Ta3Ba2RbO10 [P4/mmm, no. 123] by r2SCAN with the gap of HSE06, with independent particles → highest principal long-wave refractive index 2.01, energy of the single oscillator that stands for its dispersion 9.5 eV
double perovskite WCdSr2O6 [P2_1/c, no. 14] by r2SCAN with the gap of HSE06, with independent particles → highest principal long-wave refractive index 2.06, energy of the single oscillator that stands for its dispersion 8.3 eV
Ti4Ca3SrO12 [Pm, no. 6] by r2SCAN with the gap of HSE06, with independent particles → highest principal long-wave refractive index 2.22, energy of the single oscillator that stands for its dispersion 7.4 eV
Al4TiO8 [C2/m] by r2SCAN with the gap of HSE06, with independent particles → highest principal long-wave refractive index 1.86, energy of the single oscillator that stands for its dispersion 9.1 eV
pyrochlore yttrium dititanate [Fd-3m, no. 227], gap: G0W0 by r2SCAN with the gap of G₀W₀@r2SCAN, with independent particles → highest principal long-wave refractive index 2.14, energy of the single oscillator that stands for its dispersion 8.5 eV
rocksaline MoMgN2 by r2SCAN with the gap of HSE06, with independent particles → highest principal long-wave refractive index 3.44, energy of the single oscillator that stands for its dispersion 4.7 eV
BaY2Te4 [Pnma] by r2SCAN with the gap of HSE06, with independent particles → highest principal long-wave refractive index 2.73, energy of the single oscillator that stands for its dispersion 4.3 eV
YSb3Te6 [P2_1/m, no. 11] by r2SCAN+rVV10 with the gap of HSE06, with independent particles → highest principal long-wave refractive index 4.38, energy of the single oscillator that stands for its dispersion 2.2 eV
GeSi7 [I-43m, no. 217] by r2SCAN with the gap of HSE06, with independent particles → highest principal long-wave refractive index 3.36, energy of the single oscillator that stands for its dispersion 4.5 eV
GaSiO3 [P43212] by r2SCAN with the gap of HSE06, with independent particles → highest principal long-wave refractive index 1.78, energy of the single oscillator that stands for its dispersion 9.1 eV
scheelite-type BaMoO4 [I41/a], gap: G0W0 by r2SCAN with the gap of G₀W₀@r2SCAN, with independent particles → highest principal long-wave refractive index 1.88, energy of the single oscillator that stands for its dispersion 10.4 eV
Li2CdGeS4 [Pmn21] by r2SCAN+rVV10 with the gap of HSE06, with independent particles → highest principal long-wave refractive index 2.18, energy of the single oscillator that stands for its dispersion 6.9 eV
scandium carbodiimide [R-3c, no. 167] by r2SCAN with the gap of HSE06, with independent particles → highest principal long-wave refractive index 2.50, energy of the single oscillator that stands for its dispersion 6.4 eV
beta-lutetium pyrosilicate by r2SCAN with the gap of HSE06, with independent particles → highest principal long-wave refractive index 1.75, energy of the single oscillator that stands for its dispersion 12.6 eV
Sr3CdO4 [Cmmm] by r2SCAN with the gap of HSE06, with independent particles → highest principal long-wave refractive index 1.94, energy of the single oscillator that stands for its dispersion 8.5 eV
W8Sn5O22 [P6_3/m, no. 176] by r2SCAN with the gap of HSE06, with independent particles → highest principal long-wave refractive index 2.64, energy of the single oscillator that stands for its dispersion 5.2 eV
CaNb2O6 [Cmcm] by r2SCAN with the gap of HSE06, with independent particles → highest principal long-wave refractive index 2.29, energy of the single oscillator that stands for its dispersion 6.7 eV
barium tetragermanate-type BaSi4O9 [P321, no. 150] by r2SCAN with the gap of HSE06, with independent particles → highest principal long-wave refractive index 1.67, energy of the single oscillator that stands for its dispersion 14.0 eV
CdLi2GeTe4 [I-42m, no. 121] by r2SCAN+rVV10 with the gap of HSE06, with independent particles → highest principal long-wave refractive index 2.69, energy of the single oscillator that stands for its dispersion 4.1 eV
SnTi2CaO6 [Amm2, no. 38] by r2SCAN with the gap of HSE06, with independent particles → highest principal long-wave refractive index 2.20, energy of the single oscillator that stands for its dispersion 7.5 eV
orthorhombic calcium zirconate by r2SCAN with the gap of HSE06, with independent particles → highest principal long-wave refractive index 1.99, energy of the single oscillator that stands for its dispersion 9.7 eV